monoclinic Hf2TiSnO8 in Cm by PBEsol → energy of mixing ΔE_mix (reference states: HfTiO4 and HfSnO4, both in space group C2/m) 11.65 meV atom⁻¹